| Crystal | Symmetry | System | Theory | Remark | Formation energy [eV] |
|---|---|---|---|---|---|
| SrMgAl$_3$ | I$\bar{4}$m2 | neutral Mg self-interstitial, 45-atom host supercell, chemical potentials taken from the elemental phases | DFT (r2SCAN) | doubtful | 2.02 |
| MgSc$_2$Hf | P4/mmm | neutral Mg antisite on the Sc site, 48-atom host supercell, chemical potentials taken from the elemental phases | mBEEF | doubtful: it includes the strain energy of another functional's geometry | 0.03 |
| In$_2$Al$_3$As$_5$ | Cm | neutral Al antisite on the As site (site 3 of 5), 30-atom host supercell, chemical potentials taken from the elemental phases | r2SCAN+D4 | doubtful: it includes the strain energy of another functional's geometry | 3.75 |
| Zr$_2$Ge | P31m | neutral missing Ge atom (site 1 of 2), supercell size: 27 atoms, chemical potential limit: Ge-rich | DFT-PBEsol | - | 3.44 |
| Sc$_3$Ir$_2$NiSn$_3$ | P31m | neutral Sn antisite on the Ir site, 27-atom host supercell, chemical potentials taken from the elemental phases | DFT-PBEsol | doubtful | 1.71 |
| RbNa$_2$Cu$_3$P$_2$ | R$\bar{3}$m | neutral missing Na atom, 32-atom host supercell, chemical potentials taken from the elemental phases | DFT-PBEsol | - | 1.59 |
| Hf2TiTaN | P4/mmm | neutral Ta vacancy, 40-atom cell, from the pure elements | r2SCAN+SOC | - | 1.88 |
| D022 MoNi$_3$ | I4/mmm | neutral Mo antisite on the Ni site (site 1 of 2), supercell size: 36 atoms, chemical potential limit: Mo-rich | r2SCAN+rVV10 | - | 0.81 |
| In$_3$Ga$_2$P$_4$As | Cm | neutral In antisite on the Ga site (site 1 of 2), 30-atom host supercell, chemical potentials taken from the elemental phases | SCAN+rVV10 | doubtful: it includes the strain energy of another functional's geometry | 0.13 |
| SrNi$_2$V$_2$O$_8$ | R$\bar{3}$ | neutral vanadium antisite on the Sr site, 52-atom host supercell, chemical potentials taken from the elemental phases | hybrid DFT (HSE06) | doubtful: it includes the strain energy of another functional's geometry | 3.70 |
| Gd$_3$CuSnS$_7$ | P6$_3$ | neutral missing S atom (site 1 of 3), 24-atom host supercell, chemical potentials taken from the elemental phases | MACE-MPA-0+D3(BJ) (machine-learned potential) | - | 2.03 |
| Ba$_2$MgAg$_3$Zn$_4$ | P$\bar{4}$m2 | neutral missing Ag atom (4-fold site), 30-atom host supercell, chemical potentials taken from the elemental phases | SOGGA | doubtful: it includes the strain energy of another functional's geometry | 1.00 |
| Dion–Jacobson layered perovskite CsSr$_2$Nb$_3$O$_{10}$ | - | neutral missing Sr atom, 32-atom host supercell, chemical potentials taken from the elemental phases | MACE-MPA-0+D3(BJ) (machine-learned potential) | - | 8.29 |
| Cd$_2$Zn$_4$S$_5$Se | Cm | neutral Se self-interstitial, 36-atom host supercell, chemical potentials taken from the elemental phases | MACE-MPA-0 (machine-learned potential) | - | 1.70 |
| Ti2MoAl5 | P4/mmm | neutral Mo-on-Ti antisite (site 2 of 2), 32-atom cell, from the pure elements | DFT (r2SCAN) | - | 0.42 |
| PtNiCu$_6$ | C2/m | neutral Pt antisite on the Cu site (next to 8 Cu, 1 Ni and 3 Pt), 32-atom host supercell, chemical potentials taken from the elemental phases | DFT (r2SCAN) | - | 0.04 |
| PdAg$_2$F$_6$ | P$\bar{3}$1m | neutral Pd antisite on the Ag site, 27-atom host supercell, chemical potentials taken from the elemental phases | SCAN | doubtful: it includes the strain energy of another functional's geometry | 0.75 |
| Ge$_2$Sb$_4$SeTe$_7$ | Pm | neutral missing Te atom (site 6 of 7), 28-atom host supercell, chemical potentials taken from the elemental phases | r2SCAN+rVV10 | - | 1.63 |
| ScTiIr | P31m | neutral missing Sc atom, 27-atom host supercell, chemical potentials taken from the elemental phases | rev-vdW-DF2 | doubtful: it includes the strain energy of another functional's geometry | 3.56 |
| lithium cobalt phosphate (LiCoPO$_4$) | C2/c | neutral P antisite on the Li site, 42-atom host supercell, chemical potentials taken from the elemental phases | hybrid DFT (HSE06) | doubtful: it includes the strain energy of another functional's geometry | 7.50 |
| Ir2CoPt | R3m | neutral Co-on-Pt antisite, 36-atom cell, from the pure elements | hybrid DFT (HSE06) | doubtful: it includes the strain energy of another functional's geometry | -0.56 |
| Ti$_6$ZnAs$_2$ | P31m | neutral Ti antisite on the Zn site, 54-atom host supercell, chemical potentials taken from the elemental phases | DFT-PBEsol | - | 1.11 |
| HfPt2O6 | P-31m | neutral O vacancy, 27-atom cell, from the pure elements | MACE-MPA-0+D3(BJ) (machine-learned potential) | - | 2.90 |
| TiMoSe$_4$ | Cm | neutral Se antisite on the Mo site, 36-atom host supercell, chemical potentials taken from the elemental phases | TM | doubtful: it includes the strain energy of another functional's geometry | 2.55 |